With DFT-r2SCAN, we obtain for the RhRu5Ta6 (100) surface (space group C2/m, monoclinic) (12.5 Å film) a near-Fermi-level density of states (DOS, window half-width ≈ 0.2 eV) of 0.857 states/eV per atom.